Simulation summary

At the HSE06 level, Se_O in cubic In₂O₃ (charge +1, spin 1/2, about C1 symmetry, nucleus: In with 6 O at 2.11 to 2.27 Å, 4.48 Å from the atom with the most spin) (remark: this charge is never the stable one) shows a ¹¹⁵In nuclear quadrupole coupling constant of 137 MHz, an asymmetry of the EFG tensor of 0.72, a local spin population from Voronoi analysis of 0.005 electrons, a net s-electron spin within the atom's projector augmented-wave sphere of -0.002 electrons, an integrated p spin density inside the atomic PAW sphere of 0.002 electrons and a d-orbital spin population in the atom's PAW sphere of 0.005 electrons.